{"formula": "hafnium tin oxide HfSnO₄", "sg": "No. 13", "case": "(111) slab", "xc": "DFT-r2SCAN", "E_vac − E_VBM [eV]": 7.2}
{"formula": "barium titanium nitride BaTi₃N₄", "sg": "No. 129", "xc": "DFT-r2SCAN", "bulk modulus K [GPa]": 143}
{"formula": "nickel gallium germanide Ni₃Ga₃Ge", "sg": "No. 166", "xc": "RPA on RPBE's orbitals, for r2SCAN's lowest face", "surface energy in the random phase approximation [J m-2]": 0.84}
{"formula": "Zr₂Sc₃CN₄", "sg": "No. 166", "xc": "DFT-r2SCAN", "ρ [g/cm^3]": 5.39, "signed distance to the hull of all other phases (positive above) [meV/atom]": 12, "energy of cohesion [eV per atom]": 6.95, "density of states at the Fermi energy [per eV per atom]": 0.12}
{"formula": "ThCl4", "sg": "I41/amd", "lab value": "formation enthalpy -285 kcal/mol, or -2.47 eV/atom (298 K)", "xc": "DFT-r2SCAN", "ΔHf [eV per atom]": -2.5}
{"formula": "potassium lanthanum bismuth oxide KLaBi₂O₅", "sg": "No. 62", "xc": "DFT-r2SCAN", "shear modulus G [GPa]": 28, "E [GPa]": 72}
{"formula": "Ba3SnO", "sg": "Imma", "case": "(100) surface", "xc": "r2SCAN+rVV10", "workfunction [eV]": 1.7}
{"formula": "NiRu2Al3", "sg": "Cmmm", "xc": "DFT-r2SCAN", "ΔHf [eV per atom]": -0.8}
{"formula": "Cu₂CaSiS₄", "sg": "No. 121", "xc": "DFT-HSE06", "volume [Å³/atom]": 20}
{"formula": "cesium dysprosium zinc selenide CsDyZnSe₃", "sg": "No. 63", "xc": "DFT-HSE06", "remark": "4f levels left out", "calculated electronic band gap [eV]": 3.1}
{"formula": "β-AlLi₅O₄", "case": "(100) slab", "xc": "DFT-r2SCAN", "surface energy [J m-2]": 1.1}
{"formula": "Sn₂InCuPd₂Hf₃", "sg": "No. 156", "xc": "DFT-HSE06", "calculated electronic band gap [eV]": 0.3}